When lithium azide [R3̄m, rhombohedral] is calculated with r2SCAN, the theoretical Eg (direct) is 4.593 eV. We ran SCAN on CO2 [P42/mnm] (remark: doubtful: it includes the strain energy of another functional's geometry) and found that its formation energy is -1.35 eV atom⁻¹. When SrFeO3 (Pm-3m) is measured, the ordered moment is 2.7 μB (cubic perovskite, for Fe, spiral order, near-stoichiometric oxygen). When cubic strontium ferrate(IV) is calculated with optB88-vdW, the electronic density of states near the Fermi level (within about 0.2 eV) is 0.227 states/eV per atom, the spin polarization P close to the Fermi level is -29.24 % and the max. atomic spin moment ms is 2.844 μB. When Hf₃ZrPd₄Ge₄ [Pm, monoclinic] (+1% equibiaxial strain in (001)) is calculated with r2SCAN, the longest Hf bond length in the first coordination shell is 3.510 angstrom and the strain perpendicular to the (001) plane is -0.741 %. When Nb2Co3Cu [R-3m] is calculated with PBEsol+DMFT, the largest paramagnetic-state d-shell local moment at long times is 0.317 μB, the largest equal-time local magnetic moment of any d shell is 1.766 μB and the quasiparticle mass renormalization is 1.426. We ran CAM-B3LYP on Cu₆PbWS₈ [F4̄3m, cubic] and found that its theoretical Eg (direct) is 3.070 eV. We ran LDA+SOC on Sc₃Au₂In [P4/mmm, tetragonal] and found that its electronic density of states near the Fermi level (within about 0.2 eV) is 0.827 states/eV per atom. We ran r2SCAN on CsK₅Sb₂ [P3m1, trigonal] and found that its volume is 45.3 Å^3/atom. When C₁₄H₄S₁₂ [P2₁, monoclinic] is calculated with HSE06+D3, the theoretical Eg (direct) is 2.194 eV and the harmonic average of the effective mass of holes over crystal directions is 1.185 m0. When KCaHf₂O₆ [Cmmm, orthorhombic] is calculated with r2SCAN, the theoretical Eg is 0.00 eV. We ran PBEsol on NbMnIrAl [F4̄3m, cubic] and found that its lowest q = 0 optical phonon frequency ν_opt (minus sign if imaginary) is 198.1 cm-1. When B2 IrAl [Pm-3m] (+1.5% uniaxial strain along [001], other dimensions held) is calculated with r2SCAN, the strain-induced change in total energy is 3.724 meV atom⁻¹ and the uniaxial tensile stress (negative in compression) is 5.191 GPa. We ran HSE06 on LiSb₃O₄Br₂ [Amm2, orthorhombic] (in the LiSb₃O₄Cl₂ lattice) and found that its bulk modulus K is 70 GPa. When CeCuIn₂ [Cmcm, orthorhombic] is calculated with PBEsol, the formation energy is -0.27 eV atom⁻¹. Measurements on unstrained BiFeO3 (perovskite, R3c) find an ordered moment of 3.7 μB (for Fe, neutron diffraction). When T-phase bismuth ferrite (-1.5% uniaxial strain parallel to [100]) is calculated with rev-vdW-DF2, the max. atomic spin moment ms is 3.653 μB, the strain-induced change in total energy is 1.368 meV atom⁻¹ and the uniaxial tensile stress (negative in compression) is -2.117 GPa. When Re₃MoS₄Te₄ [R3m, rhombohedral] is calculated with MACE-MPA-0 (machine-learned potential), the volume is 22.0 Å^3/atom.